trigonal Hf3Co8Au (P3m1) by DFT (r2SCAN) → μ_0M 0.76 T, electron spin polarisation at ε_F -51 %